DFT results

With rev-vdW-DF2//r2SCAN+rVV10, we obtain for an inhibitor layer of trichloro(propyl)silane (bound by Si(nPr)Cl3 → SiC3H7Cl2* + Cl*) on bare (100) face of TiN (1.78 nm² cell) (remark: r2SCAN+rVV10 missed its lab check on layers' densities and losses; its electronic state is in doubt) a saturated surface coverage, with filling stopped when sites run out or the energy gain per further molecule is more than 0.7 eV below that of the first of 1.7 molecules per nm². Calculations on the reaction [C6H12BO2]* + Ru(tmm)(CO)3 → [C6H12BO2]Ru(tmm)(CO)2* + CO (Ru(tmm)(CO)3 = tricarbonyl(trimethylenemethane)ruthenium) at a full inhibitor layer of pinacolborane (bound by HBpin + H* → BC6H12O2* + H2; 1.7 per nm²), less one molecule per cell, on a-Si3N4 with 4.3 NH2/nm² and 4.3 NH/nm² (1.16 nm² cell, gas at 10 Pa) with transition-state theory on ωB97M-V//r2SCAN+rVV10 (remark: not checked against measurements; its edge-sharing tetrahedra may be unusually reactive; one patch of a glass that a learned potential made; the slab has a lower form; with estimated vibrations) yield a log10 of the net rate per site in s⁻¹ at 150 °C, ignoring competing reactions of -12.6, a log10 of the net rate per site in s⁻¹ at 250 °C, ignoring competing reactions of -10.2 and a log10 of the net rate per site in s⁻¹ at 350 °C, ignoring competing reactions of -8.6. Calculations on the reaction Ru(cymene)(chd·H)* + H2 → RuH(cymene)* + chd·H2 on a-HfO2 (6.7 OH nm⁻²) bearing O-Ru(cymene)(chd·H)* from O-H* + Ru(cymene)(chd) → O-Ru(cymene)(chd·H)* (1.19 nm² cell, gas at 10 Pa) with transition-state theory on r2SCAN+rVV10 (remark: not checked against measurements; a lower path may exist; an unconfirmed saddle; one patch of a glass that a learned potential made; with estimated vibrations) yield a log10 of the net rate per site in s⁻¹ at 150 °C, ignoring competing reactions of -10.8, a log10 of the net rate per site in s⁻¹ at 250 °C, ignoring competing reactions of -7.9, a log10 of the net rate per site in s⁻¹ at 350 °C, ignoring competing reactions of -6.2 and a log10 of the net rate per site in s⁻¹ at 450 °C, ignoring competing reactions of -4.9. Calculations on the reaction F* + Hf(NEtMe)4 → NEtMe* + HfF(NEtMe)3 (Hf(NEtMe)4 = tetrakis(ethylmethylamido)hafnium) on a-Al2O3 (F coverage: 7.2 nm⁻²) (2.22 nm² cell, gas at 10 Pa) with transition-state theory on rev-vdW-DF2//r2SCAN+rVV10 (remark: this method missed its lab check on sticking probabilities; a lower path may exist; includes a rearrangement of the surface; one patch of a glass that a learned potential made; the saddle may be that of another motion; the slab has a lower form; with estimated vibrations) yield a log10 of the net rate per site in s⁻¹ at 150 °C, ignoring competing reactions of -17.3, a log10 of the net rate per site in s⁻¹ at 250 °C, ignoring competing reactions of -11.6, a log10 of the net rate per site in s⁻¹ at 350 °C, ignoring competing reactions of -8.5 and a log10 of the net rate per site in s⁻¹ at 450 °C, ignoring competing reactions of -8.3. With transition-state theory on r2SCAN+rVV10, we obtain for the reaction Hf(NMe2)4 → C8H23HfN4* + H* (by C-H scission; Hf(NMe2)4 = tetrakis(dimethylamido)hafnium) at a full inhibitor layer of diethyl disulfide (bound by Et2S2 → 2 C2H5S*; 2.5 per nm²), less one molecule per cell, on pristine Ru(0001) (1.57 nm² cell, gas at 10 Pa) (remark: not checked against measurements; an unconfirmed saddle; with estimated vibrations) an Arrhenius activation energy referenced to the adsorbed state at 250 °C of 0.81 eV, a log10 of the prefactor of the reaction from the adsorbed state in s⁻¹ at 250 °C of 13.1, a log10 of the forward rate constant from the adsorbed state (s⁻¹) at 250 °C of 5.3 and a log10 of the reaction probability at 250 °C of -3.8. With transition-state theory on r2SCAN+rVV10, we obtain for the reaction HfCp(NMe2)3 → C11H22HfN3* + H* (by C-H scission; HfCp(NMe2)3 = (cyclopentadienyl)tris(dimethylamido)hafnium) at a full inhibitor layer of ethanethiol (bound by EtSH → C2H5S* + ½ H2; 6.1 per nm²) on pristine W(110) (1.48 nm² cell, gas at 10 Pa) (remark: not checked against measurements; an unconfirmed saddle; with estimated vibrations) a log10 of the forward rate constant from the adsorbed state (s⁻¹) at 250 °C of -16.8. Calculations on the reaction Co(CO)2* + H2 → CoH(CO)2* + H* (with that H on an atom that held the fragment) on methylated amorphous SiO2 (a model of SiOCH), with 2.8 Si-CH3 and 1.4 OH per nm², carrying the product of O-H* + CoCp(CO)2 → O-Co(CO)2* + CpH (1.45 nm² cell, gas at 10 Pa) with transition-state theory on optB88-vdW//r2SCAN+rVV10 (remark: not checked against measurements; one patch of a glass that a learned potential made; the slab may have a lower form; with estimated vibrations) yield a log10 of the forward rate constant from the adsorbed state (s⁻¹) at 250 °C of 8.2. Calculations on the reaction Mo(CO)6 → Mo(CO)5* + CO* at a full inhibitor layer of butyltrihydroxysilane (bound by Si(nBu)(OH)3 → SiC4H11O3* + ½ H2; 5.2 per nm²), less one molecule per cell, on pristine Mo(110) (1.54 nm² cell, gas at 10 Pa) with transition-state theory on optB88-vdW//r2SCAN+rVV10 (remark: not checked against measurements; from a constrained structure, not a true saddle; the reference layer relaxed to a lower form; with estimated vibrations) yield an Arrhenius activation energy referenced to the adsorbed state at 250 °C of 4.50 eV, a log10 of the forward rate constant from the adsorbed state (s⁻¹) at 250 °C of -34.4 and a log10 of the reaction probability at 250 °C of -45.7. With transition-state theory on rev-vdW-DF2//r2SCAN+rVV10, we obtain for the reaction C4H9S* → C4H8 + SH* at a full inhibitor layer of butanethiol (bound by BuSH → C4H9S* + ½ H2; 5.6 per nm²) on pristine Cu(110) (1.08 nm² cell) (remark: r2SCAN+rVV10 missed its lab check on layers' densities and losses; a surface atom is also pulled from its site; other bonds change too; with estimated vibrations) a log10 of the backward rate constant (s⁻¹) at 250 °C of 7.6, an Arrhenius activation energy for desorption of the gaseous product at 250 °C of 0.45 eV and a log10 of the desorption rate constant of the gaseous product in s⁻¹ at 250 °C of 12.8. Calculations on an inhibitor layer of aniline (bound by aniline → C6H6N* + H*) on adsorbate-free (111) surface of CoSi2 whose outermost trilayer is Si-Co-Si (1.10 nm² cell) with r2SCAN+rVV10 (remark: this method missed its lab check on layers' densities and losses) yield a reaction energy per molecule for raising the grafting density from 0 to 0.9 nm⁻² of -1.84 eV. With transition-state theory on optB88-vdW//r2SCAN+rVV10, we obtain for the reaction MoO2(acac)2 → MoC10H14O5* + O* (MoO2(acac)2 = bis(acetylacetonato)dioxomolybdenum) on silicon (100) surface, 2×1 dimer reconstruction, with one hydrogen atom on each dimer atom (2.36 nm² cell, gas at 10 Pa) (remark: r2SCAN+rVV10 missed its lab check on sticking probabilities; other bonds change too) a log10 of the backward rate constant (s⁻¹) at 250 °C of 0.2.